Simulation summary

Q: What does r2SCAN give for LaRhPtGa2 (P4/nmm, tetragonal)?
A: The calculated band gap is 0.00 eV.

Task: estimate the r2SCAN result for Rh3Zn2Ge2 (R-3m, rhombohedral).
Answer: calculated band gap 0.00 eV

Task: estimate the HSE06 result for sternbergite (AgFe2S3).
Answer: calculated band gap 2.21 eV

Task: estimate the HSE06 result for CuCr3(PO4)4 (Pm).
Answer: calculated band gap 0.59 eV

Task: estimate the HSE06 result for C12H22N6O10 (P-1, triclinic).
Answer: calculated band gap 4.25 eV

Q: What does HSE06 give for NaCaDyF6 (P3, trigonal) (remark: 4f levels left out)?
A: The calculated band gap is 9.92 eV.

Task: estimate the HSE06 result for FrK2Br3 (P-3m1, trigonal).
Answer: calculated band gap 5.22 eV

Task: estimate the HSE06 result for Tl4SeS (C2/m, monoclinic).
Answer: calculated band gap 0.00 eV

Q: What does HSE06 give for C28H28N2Ni2O14 (P-1, triclinic)?
A: The calculated band gap is 3.61 eV.

Task: estimate the r2SCAN result for Mn3Fe (Immm, orthorhombic).
Answer: calculated band gap 0.00 eV

Q: What does HSE06 give for RbMo3Se3 (P63/m)?
A: The calculated band gap is 0.00 eV.

Task: estimate the HSE06 result for NaZnP (P4/nmm, tetragonal).
Answer: calculated band gap 1.77 eV

Q: What does HSE06 give for K4Sr2SnP4 (Cc, monoclinic)?
A: The calculated band gap is 1.58 eV.

Task: estimate the HSE06 result for NaTlCl3 (R3).
Answer: calculated band gap 2.79 eV

Task: estimate the HSE06 result for KInSb (C2/m).
Answer: calculated band gap 0.59 eV

Task: estimate the HSE06 result for Cu2MnSnSeS3 (Cm, monoclinic).
Answer: calculated band gap 1.22 eV

Task: estimate the r²SCAN+rVV10 result for Cs3Pa2S7 (Cmmm, orthorhombic).
Answer: calculated band gap 0.00 eV

Task: estimate the HSE06 result for Fe(H2PO4)3 (R-3c, rhombohedral).
Answer: calculated band gap 4.39 eV

Task: estimate the HSE06 result for Na2RuO3 (C2/c).
Answer: calculated band gap 2.14 eV

Task: estimate the HSE06 result for Mg6ZnMnO8 (P4/mmm).
Answer: calculated band gap 3.34 eV

Q: What does HSE06 give for C16H12ClNO3 (P-1, triclinic)?
A: The calculated band gap is 3.41 eV.

Task: estimate the HSE06 result for RbK2ZrF7 (Cm).
Answer: calculated band gap 8.43 eV

Task: estimate the r2SCAN result for CuAl2CrTi2S8 (Cm, monoclinic).
Answer: calculated band gap 0.00 eV

Q: What does HSE06 give for YbInBr4 (P2/m, monoclinic)?
A: The calculated band gap is 0.00 eV.

Q: What does HSE06 give for LiBiZnF6 (P-31c, trigonal)?
A: The calculated band gap is 6.03 eV.

Q: What does HSE06 give for Ba3AgO (C2/m, monoclinic)?
A: The calculated band gap is 0.00 eV.

Q: What does r2SCAN give for Hf4AuC2Bi (P-6m2, hexagonal)?
A: The calculated band gap is 0.00 eV.

Task: estimate the HSE06 result for RbPbInCl4 (I4mm).
Answer: calculated band gap 3.38 eV

Task: estimate the HSE06 result for Ca3EuMn2O8 (P4mm, tetragonal).
Answer: calculated band gap 0.00 eV

Task: estimate the HSE06 result for AgMgPdF6 (C2/c, monoclinic).
Answer: calculated band gap 1.70 eV

Q: What does HSE06 give for Ca3YbN2I2 (P3m1, trigonal)?
A: The calculated band gap is 1.76 eV.

Task: estimate the HSE06 result for Ba2SrRhO6 (Fm-3m, cubic).
Answer: calculated band gap 1.22 eV